Calculated properties

InCl3 on clean Cu(111), coverage 1.14 per nm², reacted: split into InCl (on Cu) and 2 × Cl (on Cu), 2 In-Cl bonds opened | r2SCAN+rVV10 (remark: this method missed its lab check; counts from the monomer, though the vapour can be largely dimers; other products may be lower) | reactive chemisorption energy, gas-phase reference (negative = exothermic): -3.05 eV
a-InGaZnO (In:Ga:Zn = 2:1:2), Zn atom (bonded to 4 O; 3.75 Å from the defect) at an O vacancy (charge 0; the missing O was bonded to 1 In, 1 Ga and 1 Zn; nearest metals Zn at 1.7 Å, In at 1.8 Å, Ga at 2.4 Å, Zn at 2.9 Å and In at 3.2 Å) | r²SCAN (remark: such values missed their lab check; a learned potential made the glass) | QCC C_Q for Zn-67: -17.2 MHz | quadrupolar asymmetry parameter ηQ: 0.62
amorphous indium-gallium oxide (1:1 In:Ga), O atom (bonded to 1 In and 2 Ga; 3.71 Å from the defect) at an O vacancy holding one H (charge +1; as H on metal; the missing O was bonded to 1 In and 3 Ga; nearest metals Ga at 1.8 Å, In at 2.0 Å, Ga at 2.5 Å, Ga at 2.7 Å and Ga at 3.0 Å) | r²SCAN (remark: not checked against measurements; a learned potential made the glass; without the cell's charged background, about 0.2 eV higher per unit of positive charge; with the core hole its sign may differ) | O 1s binding energy shift in the initial-state approximation, relative to the O mean in the pristine film: -0.06 eV | initial-state chemical shift of the O 1s XPS binding energy from the same atom's defect-free value: -0.01 eV
W vacancy in free-standing monolayer 2H-WSe2 under 4% biaxial tensile strain | HSE (remark: the spin is unsure; such sites, shapes and spins missed their lab check) | net spin polarization N_↑ − N_↓ in the +1 charge state: 1 μ_B | net spin polarization N_↑ − N_↓ in the -2 charge state: 2 μ_B
Sr + Pt system (two neutral atoms in free space), lowest-energy state found, μ > 0 for Pt(δ+) polarity | scalar-relativistic r2SCAN | net electric dipole at a pair distance of 0.8 Å: -4.36 D | net electric dipole at a pair distance of 0.9 Å: -3.81 D | net electric dipole at a pair distance of 1 Å: -4.14 D | net electric dipole at a pair distance of 1.1 Å: -4.63 D | net electric dipole at a pair distance of 1.2 Å: -5.08 D | net electric dipole at a pair distance of 1.3 Å: -5.41 D
amorphous InGaZnO4 of low density (5.24 g/cm³), Zn atom (bonded to 4 O; 3.71 Å from the defect) at an O vacancy (charge 0; the missing O was bonded to 2 Ga and 1 Zn; nearest metals Ga at 1.5 Å, Ga at 1.6 Å, Zn at 1.9 Å, Zn at 3.1 Å and Ga at 3.7 Å) | r²SCAN (remark: not checked against measurements; a learned potential made the glass; with the core hole its sign may differ) | Zn 1s binding energy shift in the initial-state approximation, relative to the Zn mean in the pristine film: -0.06 eV | initial-state chemical shift of the Zn 1s XPS binding energy from the same atom's defect-free value: 0.00 eV
reaction Ti(N(CH3)2)(NH2)* → Ti(HN(CH3)2)(NH)* on N/Ti-terminated TiN(100) | harmonic transition-state theory on optB88-vdW//rev-vdW-DF2 (remark: the same calculation in rev-vdW-DF2 missed its lab check on barriers) | lg(k_fwd/s⁻¹) at 200 °C: -8.8 | lg(k_fwd/s⁻¹) at 300 °C: -4.7 | lg(k_fwd/s⁻¹) at 400 °C: -1.9 | decadic logarithm of the backward rate coefficient in s⁻¹ at 300 °C: 4.9
bare Mo(110), ordered monolayer of the thiol C11H22S (R-SH → RS* + ½ H2, R = undec-10-enyl) | optB88-vdW on rev-vdW-DF2 geometries (remark: not checked against measurements; a small difference, which magnifies errors) | reaction energy per additional molecule as coverage goes from 3.58 to 4.09 nm⁻² (negative if favourable): -3.4 eV | reaction energy per additional molecule as coverage goes from 4.09 to 4.77 nm⁻² (negative if favourable): -3.6 eV
Al3Hf (I4/mmm), Cl substituting for Hf in an off-center position, TiAl3 prototype, Pearson symbol tI8 | r²SCAN | defect relaxation volume (256-site supercell): 7.7 Å³ | shortest defect–Al distance: 2.48 Å | off-center displacement of the Cl defect atom: 1.08 Å | Bader net charge of the chlorine atom forming the defect: -1.25 e
gas-phase ion-pair formation e⁻ + Mo(NtBu)(OH)2 → Mo(NtBu)(OH)⁺ + OH⁻ + e⁻ | ωB97M-V//ωB97X-D3(BJ) (remark: not checked against measurements; a ground state's spin is unsure) | thermochemical threshold at 0 K: 9.55 eV
ilmenite-type KNbO3, stress-free, space group R-3 | HSE06 on r2SCAN+rVV10 geometries (remark: not checked against measurements; the ilmenite-type cell's phonons weren't tested) | theoretical E_gap: 5.6 eV
gaseous Hf(NMe2)3(OiPr), name: tris(dimethylamido)(isopropoxo)hafnium | binary-encounter-Bethe (BEB) theory on Hartree-Fock orbitals with an ωB97M-V threshold (remark: not checked against measurements; Hartree-Fock's electronic state may differ from DFT's) | maximum total electron-impact ionization cross section: 36.6 Å² | peak position of the electron-impact ionization cross section: 78 eV